r2SCAN-D4//ωB97X-D3(BJ) gives the gas-phase dissociation MoOI2 → MoOI + I (remark: not checked against measurements) a BDE(0 K) of 3.17 eV.
CCSD(T)//ωB97X-D3(BJ) gives the gas-phase dissociative ionization e⁻ + PO(OMe)2 → P(OMe)2⁺ + O + 2 e⁻ (remark: not checked against measurements) a thermodynamic threshold energy at 0 K of 11.81 eV.
ωB97M-V//ωB97X-D3(BJ) predicts that the gas-phase dissociation StBu⁻ → tBu⁻ + S (parent molecule: tert-butanethiyl radical) (remark: not checked against measurements) has a ΔE_diss(0 K) of 5.17 eV.
r2SCAN-D4/SMD//B3LYP-D4 with 12 explicit outer waters predicts that the aqueous complexation reaction [CrCl2(H2O)4]⁺ + Cl⁻ = [CrCl3(H2O)3]⁰ + H2O (remark: the same calculation in ωB97M-V/SMD missed its lab check; the method's mean absolute error on like measurements is 1.9 log units) has a log10 of the association constant at 25 °C of -3.3.
transition-state theory on rev-vdW-DF2//r2SCAN+rVV10 predicts that the reaction O-H* + MoCl5 → O-MoCl4* + HCl at a full inhibitor layer of bis(dimethylamino)dimethylsilane (bound by SiMe2(NMe2)2 + H* → SiC4H12N* + C2H7N; 2.3 per nm²) on hydroxylated m-ZrO2(-111) with 4.5 bridging OH/nm² (in-plane cell area 1.33 nm², pressure of the gas 10 Pa) (remark: not checked against measurements; a structure isn't fully relaxed; from a constrained structure, not a true saddle; the final products' energy is unknown; the reference layer relaxed to a lower form; with estimated vibrations) has a log₁₀ of the net reaction rate per surface site (s⁻¹) at 250 °C, side reactions ignored of -30.5, a log₁₀ of the net reaction rate per surface site (s⁻¹) at 400 °C, side reactions ignored of -23.8 and a log₁₀ of the net reaction rate per surface site (s⁻¹) at 550 °C, side reactions ignored of -19.5.
HSE06 hybrid DFT predicts that H_i in AlN (charge 0, spin 1/2, about C3v symmetry, nucleus: Al with 4 N at 1.89 Å, 3.8 Å from the atom with the most spin, mean of 3 alike) (remark: this charge is never the stable one) has a quadrupole coupling constant CQ(²⁷Al) of 1.55 MHz, a ηQ of 0.18, an integrated spin magnetization in the atom's Voronoi volume of 0.003 electrons, an atomic p spin population ρp (PAW sphere) of 0.001 electrons and a Nd↑ − Nd↓ in the atom's PAW sphere of 0.001 electrons.
r2SCAN meta-GGA predicts that an In atom (bonded to 5 O; 2.86 Å from the defect) at interstitial H (charge +1; as a hydroxyl; nearest metals Zn at 2.4 Å, In at 2.5 Å, Zn at 2.6 Å, In at 2.6 Å and In at 2.7 Å) in a-InZnO (In:Zn = 1:1) (remark: such values missed their lab check, which had only other elements; a learned potential made the glass) has an indium-115 quadrupolar coupling C_Q of 102 MHz and an asymmetry parameter η of the electric field gradient tensor of 0.68.
DFT (PBEsol) predicts that Cu segregated at the Σ5 (210)[001] symmetric tilt grain boundary in fcc Ir (1 solute atom per 0.83 nm²) (remark: the same calculation in r2SCAN missed its lab check) has a lowest segregation energy, referenced to a substitutional site in bulk Ir (negative values favour segregation) of -0.20 eV.
RPBE//r2SCAN+rVV10 gives the reaction AlHMe2 → AlMe2* + H* (AlHMe2 = hydridodimethylaluminium) on bare (100) face of TiN (slab cell with a surface area of 1.16 nm²) (remark: not checked against measurements; a structure isn't fully relaxed) a reaction energy from the separated reactants to the adsorbed products of 0.31 eV.
PBE0-D3(BJ)//ωB97X-D3(BJ) predicts that gaseous PdBr⁺ (triplet, cation of: palladium monobromide) (remark: the singlet is spin-contaminated, so the true gap is probably about twice this) has a singlet–triplet electronic energy gap (ES − ET) of 0.14 eV.
r2SCAN+rVV10 gives a 3-atom Cu cluster on the bare GaN(10-10) surface (most stable three-dimensional or standing geometry) a shortest intracluster Cu–Cu distance of 2.28 Å, a d_min to surface N of 1.87 Å, a net atomic charge summed over the cluster, Bader method of 0.41 e, a sum of the Hirshfeld spin moments of the cluster atoms of 0.3 μB and an adhesion energy relative to the free cluster frozen in its supported geometry (positive = bound) of 4.23 eV.
r2SCAN+rVV10 predicts that the reaction MoF6 → MoF5* + F* at a full inhibitor layer of acetic acid (bound by AcOH + NH2* → C2H3O2* + NH3; 4.3 per nm²) on a-Si3N4 slab terminated by NH2 (4.3 nm⁻²) and NH (4.3 nm⁻²) (slab cell with a surface area of 1.16 nm²) (remark: not checked against measurements; its edge-sharing tetrahedra may be unusually reactive; one patch of a glass that a learned potential made; the slab has a lower form) has a reaction energy from the separated reactants to the adsorbed products of -1.13 eV.
r2SCAN with spin–orbit coupling + Boltzmann transport with a constant mean free path predicts that RuSiTi (Ima2) (r2SCAN-optimized geometry with lattice parameters c < a < b) (remark: not checked against measurements) has a transverse ordinary magnetoresistance Δρ/ρ0 (three-axis mean, B × mean free path = 100 T·nm) of 1.6 %, a transverse ordinary magnetoresistance Δρ/ρ0 (three-axis mean, B × mean free path = 1000 T·nm) of 40 %, a longitudinal orbital MR ratio [ρ(B) − ρ(0)]/ρ(0) at Bℓ = 100 T nm, three-axis mean of 0.59 % and a longitudinal orbital MR ratio [ρ(B) − ρ(0)]/ρ(0) at Bℓ = 1000 T nm, three-axis mean of 13 %.
LAK ΔSCF on r2SCAN geometries gives a Zn atom (neighbours O at 1.89, 1.95 and 2.01 Å; H at 1.71 Å; nearest metal Zn at 2.75 Å; 1.71 Å from the defect) at an O vacancy holding two H (charge 0; as two H on metals; the missing O was bonded to 1 In and 3 Zn; nearest metals Zn at 2.0 Å, Zn at 2.1 Å, In at 2.4 Å, Zn at 2.6 Å and Zn at 2.6 Å) in a-InZnO (In:Zn = 1:5) (remark: not checked against measurements; a learned potential made the glass) a zinc 2p core-level binding energy minus its mean value in the film without defects of 0.06 eV.
r2SCAN meta-GGA gives an O atom (bonded to 2 In and 2 Zn; 3.32 Å from the defect) at an O vacancy holding one H (charge -1; as H on metal; the missing O was bonded to 1 In, 1 Ga and 1 Zn; nearest metals Ga at 1.4 Å, In at 1.8 Å, Zn at 2.2 Å, In at 3.2 Å and Zn at 3.3 Å) in amorphous multicomponent oxide with In, Ga and Zn cations in a mole ratio of 4:2:3 (remark: such values missed their lab check; a learned potential made the glass; it may ionize in a larger cell; metals trap two of the electrons, and in HSE06 such forms are almost never as stable as charge +1) an oxygen-17 quadrupolar coupling C_Q of 2.22 MHz and an asymmetry parameter η of the electric field gradient tensor of 0.28.
r2SCAN meta-GGA predicts that interstitial O in amorphous In-Ga-Zn oxide (In:Ga:Zn = 1:1:4) (at a site where it rests at charge 0 as a peroxide ion, with O bonded to Zn at 2.00 Å, In at 2.23 Å, and O bonded to Zn at 1.97 Å, Zn at 1.98 Å) (remark: a learned potential made the glass; not checked against measurements, and a related check on crystals missed; a single hole may be bound too weakly; one site in one model; includes a lasting rearrangement of the glass; a lower form of another sort isn't counted) has a defect correlation energy U_eff of -0.26 eV.
DFT-LDA predicts that rutile TiO2 with 1 Ti replaced by Al and 1 O by F in a supercell of 8 formula units ((101) epilayer commensurately strained on IrO2, most stable atomic arrangement identified, sp. gr. P1, crystallographic axes of ideal rutile) (remark: the same calculation in PBEsol on the r2SCAN+rVV10 structure missed its lab check; for one orientation of the dopants) has an electronic dielectric constant along a of 6.53, an optical dielectric constant along the b axis of 6.33 and a high-frequency relative permittivity parallel to the c axis of 7.46.
r2SCAN+rVV10 gives a shorted MFM stack of VN(110)/o-Hf0.5Zr0.5O2(001) (Pca21)/VN(110) (8 cation planes thick, ordered alloy, rock-salt VN strained to fit the film, single domain, polarization counted from cubic fluorite, at the interface that the polarization points toward) (remark: not checked against measurements; the electrode is strained by up to 6.4%; an electrode reconstructed; an interface reacted; the film reconstructed here) an areal density of Zr(film)–N(electrode) contacts of 8.8 per nm², a shortest Zr(film)–N(electrode) distance of 2.16 Å, a mean separation of film Zr and electrode N atoms in contact across the interface of 2.45 Å, an areal density of Zr(film)–V(electrode) contacts of 18.9 per nm², a shortest Zr(film)–V(electrode) distance of 2.72 Å and a mean separation of film Zr and electrode V atoms in contact across the interface of 3.34 Å.
r2SCAN on r2SCAN+rVV10 geometries gives a Sn atom (bonded to 4 O) of gaseous tetrakis(tert-butoxo)tin (Sn(OtBu)4) (isolated gas-phase molecule) a net Bader charge of the tin atom in the ground state of 2.37 e and a q_Bader(Sn) with the core hole (hole charge included) of 2.63 e.
HSE06 hybrid DFT gives Sn_Cd in zinc-blende CdS (F-43m) a d_min(Sn–S), q = +2 of 2.44 Å, a Sn dopant offset from the lattice site at q = +2 of 0.01 Å, a d_min(Sn–S), q = 0 of 2.70 Å and a Sn dopant offset from the lattice site at q = 0 of 0.22 Å.
r2SCAN+rVV10 gives the etch step *GaF3 + HCl(g) → *GaF3-Cl + H (on 1 O) (HCl splitting its H-Cl bond) on fluorinated β-Ga2O3(010), with 2.9 terminal F and 8.7 bridging F per nm² (1.37 nm² cell) (remark: not checked against measurements; the surface is metastable, as it has a lower form) a reaction barrier measured from the adsorbed initial state of 1.48 eV and an E(TS) − E(separated reactants) of 0.73 eV.
rev-vdW-DF2 predicts that atomic Cu adsorbed on Al-terminated θ-CuAl2(001) precovered with 2.7 Al per nm² (lateral cell area: 1.46 nm²) (remark: this method missed its lab check on clean surfaces; the surface itself rearranges) has a shift in adsorption energy vs. the clean surface (positive if weaker) of -0.58 eV.
ωB97M-V//ωB97X-D3(BJ) gives the gas-phase dissociation TiCl3(OSiMe3)⁺ → TiCl2(OSiMe3) + Cl⁺ (remark: not checked against measurements) a ΔE_diss(0 K) of 7.11 eV.
LAK predicts that PRhZr (Pnma) (crystal structure from r2SCAN, cell edges b, a, c in order of increasing length) (remark: its Fermi surface is small, so slight doping could change this greatly) has an average carrier speed at the Fermi level of 3.19 ×10⁵ m/s.
PBEsol ΔSCF on r2SCAN+rVV10 geometries predicts that a C atom (in C6H19AlN3; bonded to 3 H and N; C-N 1.44 Å; one of 4 alike) of reacted Al(NMe2)3 (turned into C6H19AlN3 (with H from the slab, on O)) on α-cristobalite SiO2(101) with 4.9 single silanols per nm² (coverage 0.61 per nm²) (remark: not checked against measurements; other products may be lower) has an Eb(C 1s) − Eb(1s of C bonded to 3 H and N in gaseous Al(NMe2)3) of 0.11 eV.
HSE06 on r2SCAN geometries gives an O atom (bonded to 2 Ga and 1 Zn; 3.14 Å from the defect) at an O vacancy (charge 0; the missing O was bonded to 1 Ga and 3 Zn; nearest metals Zn at 1.7 Å, Zn at 1.8 Å, Ga at 1.8 Å, Zn at 2.6 Å and In at 3.4 Å) in amorphous InGaZnO4 (remark: such values missed their lab check; a learned potential made the glass) an oxygen-17 quadrupolar coupling C_Q of 4.59 MHz.
r2SCAN meta-GGA predicts that shear displacement of 1/2[1-10] across the (110) slip plane in MgO (Fm-3m) (remark: not checked against measurements) has an unstable stacking-fault energy, relaxed only along the normal of 1108 mJ/m², a fraction of the full slip at which the generalized stacking fault energy peaks, relaxed only along the normal of 0.5 and an ideal shear strength (atoms relaxed only normal to the slip plane) of 14.28 GPa.
ωB97M-V//ωB97X-D3(BJ) predicts that anion fragmentation (CuCl(OH)⁻ → CuCl + OH⁻, gas phase) (remark: not checked against measurements; the double hybrid and the other functionals disagree) has a ΔE_diss(0 K) of 4.09 eV.
r2SCAN meta-GGA gives a free-standing [100] NW (diameter 0.95 nm) of AlRu (Pm-3m) (16 atoms/cell, cell formula Al8Ru8) a fraction of bulk bonds broken in the ideal cut (bond cutoff 3.1 Å) of 27 % and a proportion of under-coordinated atoms in the unrelaxed, as-cut geometry of 75 %.
one-shot HSE06 on r2SCAN+rVV10 orbitals and geometries predicts that a free-standing (001) film of 6 cation layers cut from θ (C2/m) Al2O3 (indexed on a 11.8 × 2.9 × 5.6 Å cell, 2×1 cell, with 1 × (3 O replaced by 2 N) on each face per 34 Å² cell) (remark: not checked against measurements; the k-mesh can miss a band edge) has an electron affinity measured from the bulk EC to the mean of the two surface vacuum levels of 2.06 eV.
r2SCAN+rVV10 gives an O atom (in C2H4O; bonded to H and C, and to W of the surface) of reacted acetic acid (split into C2H4O (on W) and O (on W)) on bare W(110) (coverage 0.88 per nm²) (remark: other products may be lower) a d_O-H of 0.97 Å, a d_O-C of 1.50 Å, a d(O–W_surf) of 2.16 Å and a vertical distance above the highest heavy atom of the adsorbate-free surface of 2.2 Å.
r2SCAN meta-GGA gives an O atom (neighbours Ga at 1.84 Å (which has 3 O), Ga at 1.85 Å (4 O), In at 2.32 Å (5 O); 2.38 Å from the defect) at an O vacancy holding one H (charge -1; as H on metal; the missing O was bonded to 1 In, 1 Ga and 2 Zn; nearest metals In at 1.8 Å, Zn at 2.0 Å, Zn at 2.3 Å, Ga at 2.7 Å and Ga at 3.5 Å) in amorphous multicomponent oxide with In, Ga and Zn cations in a mole ratio of 2:1:1 (remark: not checked against measurements; a learned potential made the glass; it may ionize in a larger cell; metals trap two of the electrons, and in HSE06 such forms are almost never as stable as charge +1; without the cell's charged background, about 0.2 eV higher per unit of positive charge; with the core hole its sign may differ) an initial-state O 1s core-level binding energy shift relative to the O average in the defect-free film of -0.12 eV and an O 1s BE shift (initial state only, same atom, defective minus pristine) of -0.70 eV.